Within LDA, Zn4SSeTe2 in I-42m is found to have an E_form of -0.58 eV per atom.